Computed values

silver aluminum indium telluride Ag₂AlInTe₄ (space group I4̄), superlattice period 1 + 1 by r²SCAN → crystal density 5.563 g cm⁻³, average nearest-neighbor distance ⟨d_NN⟩ 2.700 angstrom, a-axis length 6.447 angstrom, c-axis length 12.47 angstrom, mean interatomic distance between aluminum and its 4 nearest neighbouring atoms 2.637 angstrom, mean interatomic distance between indium and its 4 nearest neighbouring atoms 2.816 angstrom
vanadium chromium sulfide VCrS₄ (space group I4̄), superlattice period 1 + 1 by GGA-PBE → crystal density 2.525 g cm⁻³, average nearest-neighbor distance ⟨d_NN⟩ 2.196 angstrom, a-axis length 5.571 angstrom, c-axis length 9.800 angstrom, mean interatomic distance between chromium and its 4 nearest neighbouring atoms 2.195 angstrom, mean interatomic distance between vanadium and its 4 nearest neighbouring atoms 2.198 angstrom
scandium gallium aluminum oxide Sc₂GaAlO₆ (space group R3) by GGA-PBE → crystal density 4.455 g cm⁻³, average nearest-neighbor distance ⟨d_NN⟩ 1.954 angstrom, a-axis length 5.165 angstrom, c-axis length 13.68 angstrom, mean interatomic distance between scandium and its 6 nearest neighbouring atoms 2.131 angstrom
K2TaNbO6 (space group R-3m), 2 + 2 superlattice by GGA-PBE → crystal density 5.696 g cm⁻³, average nearest-neighbor distance ⟨d_NN⟩ 2.179 angstrom, a-axis length 5.695 angstrom, c-axis length 27.90 angstrom, mean interatomic distance between niobium and its 6 nearest neighbouring atoms 2.013 angstrom, mean interatomic distance between tantalum and its 6 nearest neighbouring atoms 2.014 angstrom